Simulation summary

PW6B95-D3(BJ)//ωB97X-D3(BJ) run on homogeneous gas reaction GeCl₄ + SiH₃ → GeCl₃ + SiH₃Cl (abstraction route) finished: reaction enthalpy at 298 K = -81.8 kJ/mol
harmonic transition-state theory on optB88-vdW//rev-vdW-DF2 run on NiCl₂* + SiI₃* → NiCl* + SiClI₃* step on the (111) surface of NiSi₂ with Si termination (remark: the same calculation in rev-vdW-DF2 missed its lab check on barriers; only an estimate, as no saddle converged) finished: log10 of the forward rate constant in s⁻¹ (200 °C, per site at unit coverages) = 7.8, log10 of the forward rate constant in s⁻¹ (300 °C, per site at unit coverages) = 8.7, log10 of the forward rate constant in s⁻¹ (400 °C, per site at unit coverages) = 9.3, log10 of the backward rate constant in s⁻¹ (300 °C, per site at unit coverages) = 13.1
r2SCAN+rVV10 run on clean anatase TiO₂ (101) slab, etch step *OH + *OH → *O + H2O(g) (H2O forming from OH and a neighbouring OH; once the site has reacted with 2 HF), A = 1.16 nm² per surface cell finished: O-H distance at the transition state (a bond that the reaction forms) = 1.21 Å, O-H distance at the transition state (a bond that the reaction breaks) = 1.27 Å, O-Ti distance at the transition state (a bond that the reaction breaks, shorter of two) = 2.17 Å, O-Ti distance at the transition state (a bond that the reaction breaks, longer of two) = 2.24 Å, lower bound on the transition state's imaginary frequency = 928 cm-1
r2SCAN+rVV10 run on HfF₄(100) surface with one added formula unit of HfF₄, added Hf atom (originally bonded to 6 F) carrying 2 CH3 (the surface has 2 F fewer), A = 1.52 nm² per surface cell finished: Bader charge of the Hf atom = 2.59 e, total Bader charge of the ligands = -0.97 e, outward displacement of the Hf atom = -0.26 Å, length of the Hf atom's shortest bond to the surface = 2.11 Å, number of the Hf atom's remaining bonds to the surface = 5
r2SCAN+rVV10 run on bare (111) face of copper, Si2Cl6 adsorbed on a full inhibitor layer of butanethiol (bound by BuSH → C4H9S* + ½ H2; 6.1 per nm²), less one molecule per cell,, slab cell with a surface area of 1.48 nm² (remark: not checked against measurements) finished: molecular adsorption energy (negative if bound) = -0.57 eV
rev-vdW-DF2 run on the reaction Hf(N(CH3)2)2N* + H* → Hf(N(CH3)2)N* + HN(CH3)2* on Hf/N-terminated HfN(100) (remark: this method missed its lab check; the program warned about an electronic state; the saddle is only one stage's, and another may be higher; a much lower path may exist; DFT didn't follow the whole path) finished: activation barrier from the separately adsorbed reactants = 2.40 eV
HSE06 on r2SCAN geometries run on amorphous In-Ga-Zn oxide (In:Ga:Zn = 1:2:1), In atom (bonded to 6 O; 3.46 Å from the defect) at an O vacancy holding one H (charge +1; as H on metal; the missing O was bonded to 1 Ga and 3 Zn; nearest metals Zn at 1.7 Å, Zn at 1.9 Å, Zn at 2.1 Å, Ga at 2.7 Å and In at 3.5 Å) (remark: such values missed their lab check, which had only other elements; a learned potential made the glass) finished: quadrupole coupling C_Q of ¹¹⁵In = 133 MHz
r2SCAN-D4//ωB97X-D3(BJ) run on the gas-phase dissociative ionization e⁻ + n-C5H12 → nBu + CH3⁺ + 2 e⁻, parent molecule: pentane finished: thermochemical threshold energy at 0 K = 13.54 eV
scalar-relativistic PBE0 run on neutral F atom interacting with a neutral Ni atom in vacuum, lowest state found, E(AB) − E(A) − E(B) (remark: not checked against measurements) finished: interaction energy (0.9 Å apart) = 50.49 eV, interaction energy (1 Å apart) = 28.14 eV, interaction energy (1.1 Å apart) = 14.24 eV, interaction energy (1.2 Å apart) = 5.835 eV, interaction energy (1.3 Å apart) = 0.915 eV, interaction energy (1.4 Å apart) = -1.864 eV
scalar-relativistic r2SCAN run on neutral Na atom interacting with a neutral Mg atom in vacuum, lab energies for Na on stationary Mg, classical scattering off the repulsive wall of the lowest electronic state found (remark: not checked against measurements) finished: nuclear stopping cross section (at 195 eV) = 224 eV Å², nuclear stopping cross section (at 584 eV) = 367 eV Å², nuclear stopping cross section (at 1946 eV) = 485 eV Å², nuclear stopping cross section (at 5838 eV) = 580 eV Å²
DD-PBE0 on HSE06 geometries run on 4H-carborundum, O substitutional on C complexed with a F interstitial defect, 4H polytype, charge 0, spin 1/2, on the quasi-cubic site of C, about Cs symmetry, nucleus: Si with 3 C at 1.84 to 1.85 Å and 1 F at 1.98 Å, with the most spin finished: net spin on the atom (in its Voronoi cell) = 0.296 electrons
PBE0-D3(BJ) run on gas-phase reaction InH2Et → InH2 + Et finished: In-C distance to the leaving ligand in the reactant = 2.166 Å, total Wiberg-Mayer bond order to the leaving ligand = 0.87, relaxed force constant of the bond that breaks = 184 N/m, Bader charge on the leaving ligand in the reactant = -0.37 e, electronic dissociation energy to unrelaxed fragments = 284 kJ/mol
B3LYP-D4/C-PCM run on the first transition state in the aqueous cleavage of the Mo-O bond of MoO2(OH)-OMoO2OH (a cluster model of MoO3) by HF, 3 further explicit waters, etchant at 1 mol/L, a path on which the metal first binds the new group; at this point: Mo-F forms and H transfer finished: Mo-O distance (bond to the leaving group) = 1.885 Å, magnitude of the imaginary frequency = 130 cm-1, Mo-F distance (forming bond) = 2.303 Å, angle between the forming bond and the bond to the leaving group = 80 degrees
r2SCAN + harmonic transition-state theory run on dangling bond on a Ga atom back-bonded to two As and one O, near the interface between Al₂O₃ and In₀.₅Ga₀.₅As(001) terminated by cations, 0.5 Å into the In0.5Ga0.5As from interface 1, the upper cation-terminated (001) face of In0.5Ga0.5As against Al2O3, total charge +1, reaction: Ga-H + H in a bond of the channel → bare Ga + H2 (remark: one path at one site in one model; the bonds that change differ from those named; the reactants have a lower arrangement; only H's modes are counted; no tunnelling; not checked against measurements) finished: kinetic isotope effect on the forward rate, hydrogen over deuterium (at 125 °C) = 1.9, kinetic isotope effect on the forward rate, hydrogen over deuterium (at 400 °C) = 1.7
DFT (LDA) run on Sc/Ta co-doped orthorhombic Pbcn HfO₂ with 12.5% Sc and 12.5% Ta on the cation sites, relaxed lattice parameters and positions (zero stress), one Hf₂₄Sc₄Ta₄O₆₄ SQS, no configurational averaging (remark: not checked against measurements) finished: energy relative to the polar Pca21 phase = 96.4 meV per formula unit
rev-vdW-DF2 run on the reaction CH3NHC* → CH3NC* + H* on Si-terminated MnP-type RhSi(011) (axes b < a < c) (remark: not checked against measurements) finished: reaction energy (each species adsorbed separately) = -0.08 eV